Computed values

DFT (r2SCAN) gives Au on Si's site next to interstitial vanadium (V, which isn't a vacancy) in diamond cubic Si (Fd-3m) (net spin 2 μB at charge 0 and 3 μB at charge -1) (remark: such values missed their lab check) a Franck–Condon energy E$_{FC}$ in final charge state 0, from the ground-state geometry of initial charge state -1 of 0.06 eV, a Huang–Rhys factor for lattice relaxation after the charge-state change -1 → 0, evaluated in charge state 0 of 2.1, a ħω_eff, charge state q = 0, along the 0/-1 configuration coordinate of 29 meV, a Franck–Condon energy E$_{FC}$ in final charge state -1, from the ground-state geometry of initial charge state 0 of 0.06 eV, a Huang–Rhys factor for lattice relaxation after the charge-state change 0 → -1, evaluated in charge state -1 of 2.0 and a ħω_eff, charge state q = -1, along the 0/-1 configuration coordinate of 31 meV.